* bare Ta(110), ordered monolayer of the amine C6H7N (R-NH2 → RNH2*, R = phenyl), 3.72 molecules per nm², 2 per cell: optB88-vdW on rev-vdW-DF2 geometries (remark: not checked against measurements; noisy by about 0.05 eV) bare-substrate work function 5.00 eV